[optB88-vdW//r2SCAN+rVV10] clean (100) surface of TiN, tricarbonyl(cycloheptatriene)molybdenum adsorbed on a full inhibitor layer of 3-hexyne (bound by hexyne → C6H9* + ½ H2; 2.8 per nm²), less one molecule per cell,, in-plane cell area 1.78 nm² (remark: not checked against measurements; its electronic state is in doubt): molecular adsorption energy (negative if bound) = -1.29 eV
[transition-state theory on r2SCAN+rVV10] a-HfO₂ with a surface OH coverage of 6.7 per nm², reaction OH* + BuSH → SBu* + H2O (BuSH = butanethiol), at a gas pressure of 10 Pa, in a 1.19 nm² simulation cell (remark: this method missed its lab check on sticking probabilities; one patch of a glass that a learned potential made): log10 of the net rate per site in s⁻¹, ignoring competing reactions (150 °C) = 2.8, log10 of the net rate per site in s⁻¹, ignoring competing reactions (250 °C) = 2.7, log10 of the net rate per site in s⁻¹, ignoring competing reactions (350 °C) = 2.5, log10 of the net rate per site in s⁻¹, ignoring competing reactions (450 °C) = 2.3
[transition-state theory on rev-vdW-DF2//r2SCAN+rVV10] a-SiO₂ with a surface OH coverage of 4.1 per nm², GaCl3 adsorbed on a full inhibitor layer of (dimethylamino)trimethylsilane (bound by SiMe3(NMe2) + H* → SiC3H9* + C2H7N; 2.8 per nm²), in-plane cell area 1.45 nm² (remark: not checked against measurements; one patch of a glass that a learned potential made; the slab has a lower form; with estimated vibrations): Arrhenius activation energy of molecular desorption (250 °C) = 0.56 eV, log10 of the rate constant of molecular desorption in s⁻¹ (150 °C) = 11.4, log10 of the rate constant of molecular desorption in s⁻¹ (250 °C) = 12.7